Computed values

LC-ωPBE-D3(BJ)/SMD//B3LYP-D4 predicts that the aqueous cleavage of the In-O bond of In(OH)2(H2O)-OZn(OH)(H2O)2 (a cluster model of an oxide of In, Ga, Zn or Sn, such as IGZO or ITO) by F⁻ (3 additional explicit waters, etchant concentration 1 mol/L, via initial coordination of the entering group to the metal) (remark: this method missed its lab check; the change with temperature is unreliable; the metal has fewer neighbors than in many solids, so may react far more easily than its film; the metal may hold too few waters; ωB97M-V's barriers on metals are below measured ones; forms with a further bridge, which can be much lower, were left out) has a log10 of the reaction rate per bond in 1/s from the Eyring equation at 80 °C with 1 M etchant of 6.1.
HISS predicts that a normal Si-O bond in the near-interface region of SiO2 on Si-strained Si0.5Ge0.5(001) (0.8 Å into the amorphous SiO2 from interface 1, total charge 0, reaction: Si-O + HF → Si-F + H-O) (remark: one path at one site in one model; an end point may not be fully relaxed; not checked against measurements) has an initial-state energy on the reaction path, measured from the bare neutral site and isolated HF of -0.06 eV, an ETS relative to neutral site + HF(g) of 1.70 eV and an EFS relative to neutral site + HF(g) of 1.29 eV.
G0W0@ωB97X-D3(BJ)//ωB97X-D3(BJ) gives gaseous TaCl3(NEtMe) (name: trichloro(ethylmethylamido)tantalum) (remark: not checked against measurements) a binding energy of the occupied level numbered 19 from the HOMO, degenerate sets counted once of 22.2 eV, a binding energy of the occupied level numbered 20 from the HOMO, degenerate sets counted once of 24.4 eV, a binding energy of the occupied level numbered 21 from the HOMO, degenerate sets counted once of 24.8 eV and a binding energy of the occupied level numbered 22 from the HOMO, degenerate sets counted once of 28.3 eV.
DFT-r2SCAN predicts that an O atom (bonded to 2 In and 2 Zn; 3.92 Å from the defect) at an O vacancy with one H 3.5 Å away (charge -1; as H on metal; the missing O was bonded to 1 In and 3 Zn; the metals nearest to the vacant site are Zn at 1.5 Å, Zn at 2.0 Å, Zn at 2.1 Å, In at 2.1 Å and In at 3.5 Å) in amorphous In-Zn-O with In:Zn = 1:3 (remark: such values missed their lab check; a learned potential made the glass; it may ionize in a larger cell; metals trap two of the electrons, and in HSE06 such forms are almost never as stable as charge +1; the sign means little, as η is near 1) has a ¹⁷O NMR quadrupolar coupling parameter C_Q of 2.54 MHz and an electric-field-gradient (EFG) asymmetry η of 0.97.
r2SCAN with HSE06 band edges gives substitutional H on the F site in β-YF3 (8d lattice site, coordination shell of 3 yttrium and 8 fluorine atoms, mean neighbour distance 2.55 Å) (remark: a further charge may be stable; the carriers may be the host's own; a charge may not be stable) a lowest thermodynamically stable charge state of -4 e.
DFT-HSE06 gives a Co interstitial defect in CaF2 (Fm-3m, cubic) (remark: a lower state may be missing; a further charge may be stable; this method missed its lab check) a lowest thermodynamically stable charge state of -3 e.
rev-vdW-DF2//r2SCAN+rVV10 gives the etch step (*N)2(*NH)SiF + HF(g) + HF(g) → (*N)(*NH)SiF2 + *NH + HF(g) (HF breaking the Si-N back bond (to *N), with a second HF as the proton's relay) on non-crystalline Si3N4 with surface concentrations [NH2] = 4.3 nm⁻² and [NH] = 4.3 nm⁻² (Si site with initial bond lengths Si-F 1.61 Å and Si-N 1.70, 1.78, 1.82 Å, breaking the 1.78 Å bond, 1.16 nm² cell) (remark: r2SCAN+rVV10 missed its lab check on barriers; a higher saddle may lie on the way; a proton is already shared or passed in the adsorbed state; its edge-sharing tetrahedra may be unusually reactive; one patch of a glass that a learned potential made; one site of one small amorphous model; the surface is metastable, as it has a lower form) a barrier height ΔE‡ above the adsorbed pre-reaction complex of 1.60 eV.
DFT-HSE06 gives interstitial Cl in amorphous In-Ga-Zn oxide (In:Ga:Zn = 2:1:2) (remark: a learned potential made the glass; not checked against measurements; a lower hop is often missed; one hop doesn't show how mobile it is) a σ over sites of the minimum single-hop migration barrier, Cl at q = -1 of 0.38 eV.
HSE06 ΔSCF on r2SCAN geometries gives a random atom in amorphous In-Ga oxide (In:Ga = 1:2) (defect-free) (remark: not checked against measurements; a learned potential made the glass) an O 1s XPS binding energy shift from the oxygen average of the defect-free film, mean of the 8 sites coordinated to 2 In and 2 Ga of 0.03 eV, an O 1s XPS binding energy shift from the oxygen average of the defect-free film, mean of the 4 sites coordinated to 3 In and 1 Ga of -0.15 eV and an O 1s XPS binding energy shift from the oxygen average of the defect-free film, mean of the 21 sites coordinated to 1 In and 2 Ga of -0.06 eV.
rev-vdW-DF2 gives Si2H6(ads) → SiH3SiH2(ads) + H(ads) on acetylacetonate-covered Ru(0001) (2.5 ligands/nm²) (1.59 nm² cell, acac: acetylacetonate) a silicon-hydrogen distance in the activated complex (bond being broken) of 2.13 Å, a magnitude of the TS imaginary frequency with the slab atoms held fixed of 351 cm^-1, a net charge on the adsorbate at the saddle point (Bader partitioning) of 0.41 e and a zero-point vibrational energy correction to the forward reaction barrier of -0.05 eV.
optB88-vdW//rev-vdW-DF2 gives H2(ads) → 2 H(ads) on Si-terminated CoSi2(111), Cl precoverage 9.9 nm⁻² (simulation cell of 1.12 nm² in the surface plane) (remark: the same calculation in rev-vdW-DF2 missed its lab check on clean surfaces' barriers; the layer has a lower arrangement that the search missed; the barrier may be too high, as the path starts above the reactants' lowest state; the surface itself rearranges; counts from the reactant's rearranged layer; the top may be too high, as its layer is in a higher form than the reactant's; may include a further rebuilding of the surface; DFT didn't follow the whole path) a saddle-point energy with respect to the gaseous reactant of 1.54 eV.
DFT-r2SCAN gives an In atom (neighbours O at 2.13, 2.14, 2.14, 2.21 and 2.21 Å; H at 1.92 Å; nearest metal Ga at 3.17 Å; 1.92 Å from the defect) at interstitial H (charge -1; as H on metal; nearest metals In at 1.9 Å, In at 1.9 Å, In at 2.8 Å, Ga at 3.0 Å and Ga at 3.1 Å) in amorphous phase of In-Ga-Zn-O with 2:3:1 cation stoichiometry (remark: not checked against measurements; a learned potential made the glass; usually not the lowest form at this charge; includes a lasting rearrangement of the glass; without the cell's charged background, about 0.2 eV higher per unit of positive charge; with the core hole its sign may differ) an initial-state chemical shift of the In 1s binding energy from its mean in the defect-free film of -0.49 eV and an In 1s binding energy shift without final-state effects, relative to the same atom in the absence of the defect of -0.42 eV.
r2SCAN with semicore states gives an In atom (bonded to 6 O at 2.12 to 2.32 Å) in amorphous In-Ga-O with In:Ga = 2:1 (pristine, quenched model 3) (remark: such values missed their lab check, which had only other elements; a learned potential made the glass) a ¹¹⁵In quadrupole coupling C_Q (eQV_zz/h) of -250 MHz.
PBEsol on r2SCAN geometries gives an extra Mg atom in amorphous Ti35Al15N50 (relaxed from the largest voids, mean over sites) (remark: not checked against measurements; a learned potential made the glass; an estimate, as the glass settled further at some sites) an incorporation energy with respect to bulk Mg of -0.25 eV.
DFT-r2SCAN gives a Ga atom (bonded to 4 O; 3.36 Å from the defect) at an O vacancy (charge 0; the missing O was bonded to 2 In and 2 Ga; nearest metals Ga at 1.8 Å, In at 1.9 Å, Ga at 2.4 Å, In at 2.6 Å and Ga at 3.4 Å) in low-density amorphous InGaZnO4 (5.53 g/cm³) (remark: not checked against measurements; a learned potential made the glass; with the core hole its sign may differ) an initial-state chemical shift of the Ga 1s binding energy from its mean in the defect-free film of -0.15 eV and a Ga 1s binding energy shift without final-state effects, relative to the same atom in the absence of the defect of -0.04 eV.
DFT-HSE06 gives La_Al point defect in a-Al2O3 sandwiched by Ru(0001) contacts (site in the amorphous Al2O3 film with 5 O bonds, 4.1 Å from the electrode's outermost plane at interface 1, 10.5×10¹³ cm⁻²) (remark: one site in one model; the defect moves or rebonds away from this site; run without spin) a Bader electrons gained by the electrode from the defect of 0.03, a shortest bond length of the La atom, to O of 2.270 Å and a Q_Bader(La) of 2.22 e.
r2SCAN ΔSCF on r2SCAN+rVV10 geometries predicts that an In atom (bonded to 3 C, and to O of the surface) of intact adsorbed InMe3 on SiO2(10-10) (α-quartz) hydroxylated with 7.6 vicinal silanols per nm² (adsorbate coverage of 0.76 per nm²) (remark: its lab check passed, but had no case like this; its calibration, in a metal, may not carry over) has an In 3d5/2 core ionization energy (relative to the vacuum level of the surface with no adsorbate, calibrated using one experimental peak) of 449.55 eV.
PBE0-D3(BJ) on r2SCAN+rVV10 geometries gives the reaction Si-O + CH3OH → Si-OCH3 + H-O of one molecule with one Si-O bond in organosilicate glass (SiCOH) with 25% of the bridging O atoms replaced by CH2 (Si32C16O48H32 supercell) (a single 1.64 Å bond, picked for its low TS energy, between the attacked Si (bound to 3 O, 1 C) and the leaving O (bound to 2 Si, bond angle 131°)) (remark: not checked against measurements; the glass is a bond-switching model) an energy of the molecular precursor state relative to the gas-phase molecule plus the empty glass of -0.60 eV.
ωB97M-V/SMD//B3LYP-D4 with 12 explicit outer waters and a learned potential's vibrations predicts that the aqueous conversion of [Fe(C4H5O6)(H2O)4]⁺ (octahedral, quintet, ligand bound by 1 alcohol OH and 1 carboxyl O, protonated at alcohol O, carboxyl O and coordinated alcohol O) to [Fe(C4H5O6)(H2O)5]⁺ (octahedral, quintet, ligand bound by 1 carboxyl O, protonated at alcohol O ×2 and carboxyl O) (balanced by liquid water; ligand, in any protonation state: L-tartrate) (remark: not checked against measurements; unsure by about 10 kJ/mol) has a standard Gibbs energy change at 25 °C of 17.0 kJ mol⁻¹.
r2SCAN+rVV10 gives the etch step (*Ge)2(*GeH)Ge(OH) + HBr(g) → (*Ge)(*GeH)GeBr(OH) + *GeH (HBr breaking the Ge-Ge back bond) on (OH + H)/Ge(100)-(2×1) (one pair on each dimer, every OH on the same side of the row) (at the Ge coordinated before reaction to one O (1.80 Å) and three Ge (2.44, 2.45, 2.52 Å), the 2.44 Å bond breaking, 1.28 nm² cell) a bond length d_Ge–Br in the product for the bond formed in the reaction of 2.38 Å and a bond length d_Ge–H in the product for the bond formed in the reaction of 1.53 Å.
DFT-r2SCAN predicts that cation–anion codoped Pca2₁ ZrO2 (V on 6.25% of cation sites, N on 3.12% of anion sites) (cell relaxed to zero stress, single Zr30V2O62N2 SQS, all units switched together via the tetragonal structure) (remark: the same calculation in r2SCAN+rVV10 missed its lab check; real films switch at far lower fields) has an intrinsic Ec from the steepest slope of the path (forward) of 11.6 MV/cm and an Ec,int from the path's maximum slope, backward direction of 11.9 MV/cm.
r2SCAN+rVV10 gives cation–anion codoped Pca2₁ HfO2 (Sc on 3.12% of cation sites, H on 1.56% of anion sites) (zero external stress, single Hf31ScO63H SQS cell, concerted ferroelectric switching by O migration across the cation layers via Pbcm) a volume per cation site at the transition state of 32.28 Å³ and a computed E_gap (at the transition state) of 4.89 eV.
r2SCAN molecular dynamics predicts that one impact of a neutral 50 eV Ar atom on p(2×2)-reconstructed Si(100) (initially bare, buckled dimers) after an uptake of 13.5 F atoms nm⁻² (impinging along the normal, 0.1 Å off the middle of the widest gap between top atoms, lateral distances 1.44 Å to F sitting 0.5 Å below the top and 0.89 Å to Si sitting 3.5 Å below the top, 0 K slab, depths referenced to the host's top atom (positive below, negative above)) (remark: one trajectory, not a mean) has a potential energy gain after 0.8 fs of -0.02 eV, a potential energy gain after 5 fs of 0.00 eV, a potential energy gain after 9.2 fs of 0.24 eV, a potential energy gain after 13.4 fs of 1.31 eV, a potential energy gain after 17.7 fs of 4.30 eV and a potential energy gain after 22.2 fs of 5.30 eV.
ωB97X-D3(BJ) predicts that the gas-phase conversion of GeH4 to GeH3N(CH3)2 via protonolysis by HN(CH3)2 with release of H2 has a bond length r(Ge–H) (reactant 1, reacting bond) of 1.53 Å, a BO_Mayer(Ge–H) of the reacting bond in reactant 1 of 0.96, a Ge partial charge in the first reactant (Hirshfeld scheme) of 0.24 e, a bond distance d(H–N) (reactant 2, reacting bond) of 1.01 Å and a second-reactant Mayer bond order for the H–N bond that undergoes reaction of 0.98.